First-principles data

* Li6VSbO8 in No. 3: B1WC (remark: doubtful: it includes the strain energy of another functional's geometry) mixing enthalpy with respect to P2/c Li3VO4 and P2/c Li3SbO4 7.307 meV/atom